Within rev-vdW-DF2, CHOH on the dmpd-covered Ru(0001) surface (1.3 dmpd nm⁻²) (1.59 nm² cell, dmpd: 2,4-dimethylpentadienyl) (remark: this method missed its lab check on clean surfaces; an adsorbed state may be short-lived; the clean surface's cell may differ in width) is found to have a change in adsorption energy from the clean surface (positive if weaker) of 0.16 eV.

Within r2SCAN+rVV10//rev-vdW-DF2, HCOOH adsorbed on Ir(211) precovered with 1.6 acac per nm² (1.82 nm² cell, acac: acetylacetonate) (remark: the same calculation in rev-vdW-DF2 missed its lab check on clean surfaces; the layer rearranges into a lower form than its reference; the search may have missed a lower arrangement of the layer; the clean surface's cell may differ in width) is found to have a change in adsorption energy from the clean surface (positive if weaker) of 0.13 eV.

Within rev-vdW-DF2, CH3CH2I(ads) on Rh(111) with an initial acetylacetonate coverage of 1.9 per nm² (1.57 nm² cell, acac: acetylacetonate) (remark: this method missed its lab check on clean surfaces; the clean surface's cell may differ in width) is found to have a change in adsorption energy from the clean surface (positive if weaker) of 0.20 eV.

RhCl(CO)2 adsorbed on Si-terminated MnP-type RhSi(011) (axes b < a < c) precovered with 7.6 CH3 per nm² (surface cell area 1.58 nm²) was studied in RPBE//rev-vdW-DF2 (remark: the same calculation in rev-vdW-DF2 missed its lab check on clean surfaces; the surface itself rearranges; the layer rearranges into a higher form than its reference, and a lower one may exist; it may split as it lands; the search may have missed a lower arrangement of the layer), where its change in adsorption energy from the clean surface (positive if weaker) equals 2.55 eV.

Si3H8 adsorbed on Si-terminated NbSi2(10-12) precovered with 7.8 CH3 per nm² (1.53 nm² cell) was studied in rev-vdW-DF2 (remark: this method missed its lab check on clean surfaces; the surface itself rearranges; it may split as it lands; an adsorbed state may be short-lived; may include a further rebuilding of the surface; it binds differently on the clean surface), where its change in adsorption energy from the clean surface (positive if weaker) equals 1.11 eV.

WOCl4 adsorbed on Si-terminated tetragonal WSi2(112) precovered with 4.8 CH3 per nm² (1.24 nm² cell) was studied in optB88-vdW//rev-vdW-DF2 (remark: the same calculation in rev-vdW-DF2 missed its lab check on clean surfaces; includes a transfer of charge that depends on the cell, and is probably overstated; an adsorbed state may be short-lived; it binds differently on the clean surface), where its change in adsorption energy from the clean surface (positive if weaker) equals 1.43 eV.

Within r2SCAN+rVV10//rev-vdW-DF2, PtF6 on PtSi(011) (axes b < a < c), Si termination, precovered with 5.1 F per nm² (surface cell area 1.58 nm²) (remark: the same calculation in rev-vdW-DF2 missed its lab check on clean surfaces; the surface itself rearranges; an adsorbed state may be short-lived; it may split as it lands) is found to have a change in adsorption energy from the clean surface (positive if weaker) of 2.48 eV.

Within r2SCAN+rVV10//rev-vdW-DF2, Al(dmap)(CH3) adsorbed on Al-terminated θ-CuAl2(001) precovered with 3.3 dmap per nm² (1.83 nm² cell, dmap: 1-dimethylamino-2-propoxide) (remark: the same calculation in rev-vdW-DF2 missed its lab check on clean surfaces; the clean surface's cell may differ in width; it binds differently on the clean surface) is found to have a change in adsorption energy from the clean surface (positive if weaker) of 2.54 eV.

Within r2SCAN+rVV10//rev-vdW-DF2, CH2CCC adsorbed on Ni/Si-terminated NiSi(111) precovered with 13.0 Si per nm² (1.16 nm² cell) (remark: the same calculation in rev-vdW-DF2 missed its lab check on clean surfaces; the surface itself rearranges; the clean surface was searched harder than the layer) is found to have a change in adsorption energy from the clean surface (positive if weaker) of 1.55 eV.

Within optB88-vdW//rev-vdW-DF2, adsorbed AlH3(N(CH3)3) on RhAl(110) with mixed Al/Rh termination and a precoverage of 3.0 PF3 per nm² (surface cell area 1.01 nm²) (remark: the same calculation in rev-vdW-DF2 missed its lab check on clean surfaces; it may split as it lands) is found to have a change in adsorption energy from the clean surface (positive if weaker) of 0.08 eV.

SiHI2* on TaSi2(10-12) (Si-terminated) with 6.5 I per nm² pre-adsorbed (surface cell area 1.53 nm²) was studied in optB88-vdW//rev-vdW-DF2 (remark: the same calculation in rev-vdW-DF2 missed its lab check on clean surfaces; the surface itself rearranges; the layer rearranges into a higher form than its reference, and a lower one may exist; an adsorbed state may be short-lived; the search may have missed a lower arrangement of the layer), where its change in adsorption energy from the clean surface (positive if weaker) equals 1.58 eV.

Co(acac)2 adsorbed on Si-terminated CoSi2(111) precovered with 4.0 CH3 per nm² (1.49 nm² cell, acac: acetylacetonate) was studied in RPBE//rev-vdW-DF2 (remark: the same calculation in rev-vdW-DF2 missed its lab check on clean surfaces; the surface itself rearranges; it binds differently on the clean surface), where its change in adsorption energy from the clean surface (positive if weaker) equals 0.90 eV.